Computed values

Formula & System & Functional & Remark & Adsorption energy before reaction (negative if bound) [eV] & Reaction energy (from the separated reactants to the separated products) [eV] & Reaction energy (from the separated reactants to the adsorbed products, before desorption) [eV] & Desorption energy of the gaseous product [eV] \\
\hline
amorphous-phase SiO$_2$, θ(F) = 4.1 nm⁻² & ligand transfer F* + Al(C2H5)3 → C2H5* + AlF(C2H5)2, which hands C2H5 to a top Si atom (originally bonded to 3 O and 1 F), in-plane supercell area: 1.45 nm2 & ωB97M-V//r2SCAN+rVV10 & not checked against measurements; one patch of a glass that a learned potential made; the surface is metastable, as it has a lower form & -0.78 & -0.82 & -1.24 & 0.43 \\